According to HSE06 hybrid DFT, the (100) surface of hafnium titanium nitride (Hf2TiN) (Immm) (film 11.3 angstroms in thickness) has a work function Φ of 2.70 eV.

According to GGA-PBEsol, a (001) film of intermetallic LaSn (approximately 13 Å thick, with Eu on the outermost La sites) has a work function Φ of 3.37 eV.

At the GGA-PBEsol level, intermetallic Pt3Cu2(110) (P4/m) (film 12.9 angstroms in thickness) shows a work function Φ of 5.02 eV.

At the GGA-PBEsol level, the point defect N_{S} in a sheet of tantalum sulfide (TaS2) (N doping level: 12.5%) (remark: doubtful) shows a work function Φ of 5.11 eV.

At the r2SCAN meta-GGA level, the (110) surface of yttrium hafnium nitride (Y2HfN3) (I4/mmm) (film 9.5 angstroms in thickness) (remark: doubtful) shows a work function Φ of 1.61 eV.

According to GGA-PBEsol, Bi3Se3O(0001) (P63/m) (film 9.0 angstroms in thickness) has a work function Φ of 4.10 eV.

At the GGA-PBEsol level, In2BPAs2(010) (Imm2) (film 7.8 angstroms in thickness) shows a work function Φ of 4.57 eV.

According to GGA-PBEsol, intermetallic MgZrSn(001) (P4/nmm) (film 7.8 angstroms in thickness) has a work function Φ of 4.26 eV.

According to r2SCAN meta-GGA, the (0001) surface of tantalum telluride (Ta3Te4) (P63/m) (film 7.1 angstroms in thickness) has a work function Φ of 4.74 eV.

According to GGA-PBEsol, intermetallic ZrRh5In4(110) (P4/mmm) (film 4.6 angstroms in thickness) has a work function Φ of 4.48 eV.

At the mBEEF level, a (100) film of hafnium titanium oxide (HfTi2O) (around 9 Å in thickness, indices relative to the ordered structure's axes, outermost Ti exchanged for Mo) shows a work function Φ of 3.97 eV.

At the r2SCAN meta-GGA level, Ti4SnN2O(11-20) (P-6m2) (film 7.6 angstroms in thickness) shows a work function Φ of 3.52 eV.

According to r2SCAN+rVV10, the (100) surface of HfTiNi2 (P21/m) (14.2 Å film) has a work function Φ of 4.10 eV.

According to GGA-PBEsol, a (010) film of Hf3Pd2NiGaAl2 (thickness ≈ 12 Å, indexed as {10-10} in the underlying hexagonal cell, Pt substituted for the outermost Pd) has a work function Φ of 4.24 eV.

According to r2SCAN+SOC, the (100) surface of lanthanum platinum aluminum silicide (LaPtAlSi2) (I4mm) (film 10.9 angstroms in thickness) has a work function Φ of 3.84 eV.

At the r2SCAN meta-GGA level, intermetallic NbW3Mo6(100) (P21/m) (film 14.9 angstroms in thickness) shows a work function Φ of 3.52 eV.

According to SOGGA, the (10-10) surface of titanium cobalt silicide (Ti2Co3Si) (P63/mmc) (film 4.1 angstroms in thickness) has a work function Φ of 4.10 eV.

At the r2SCAN meta-GGA level, the (101) surface of MgCu2Zn4 (I4/mmm) (7.7 Å film) shows a work function Φ of 4.48 eV.

According to DFT-LDA, the (110) surface of MgHfPt2Sb2 (I-42d) (11.1 Å film) has a work function Φ of 4.47 eV.

At the DFT-LDA level, the (100) surface of magnesium zinc oxide (MgZnO2) (Pmmn) (film 4.5 angstroms in thickness) shows a work function Φ of 4.29 eV.

At the vdW-DF-C09 level, a sheet of hafnium vanadium tin sulfide (Hf2VSnS8) (P2/m) (1L) shows a work function Φ of 6.00 eV.

According to GGA-PBEsol, a (001) film of intermetallic CaCo4Sn6 (around 9 Å in thickness, indices relative to the ordered structure's axes, outermost Sn exchanged for Pb) has a work function Φ of 4.28 eV.

At the r2SCAN meta-GGA level, the (010) surface of titanium copper silicide (Ti4CuSi4) (C2/m) (film 3.6 angstroms in thickness) shows a work function Φ of 4.07 eV.

At the GGA-PBEsol level, intermetallic TiSn2(010) (Fddd) (film 4.8 angstroms in thickness) shows a work function Φ of 3.90 eV.